At the HSE06 hybrid DFT level, Ga13P2 (R-3m) shows a calculated electronic band gap of 0.00 eV.